Computed values

| compound | symmetry | case | method | result |
|---|---|---|---|---|
| Ba3O5Si | I4/mcm | - | DFT (r2SCAN) | formation energy -3.16 eV/atom |
| Br6CdTh | C2/m | - | DD-RSH-CAM | calculated smallest direct gap 5.419 eV |
| TaV | Cmmm | on the lattice of VMo | PBEsol+DMFT | largest lasting moment of a d shell in the paramagnet 0.362 μB; largest instantaneous moment of a d shell 1.889 μB; mass enhancement of the quasiparticles 1.260 |
| LiAlS2O8 | C2/m | - | HSE06+BSE | binding energy of the lowest direct exciton 1.581 eV; refractive index at 589 nm with excitons 1.631 |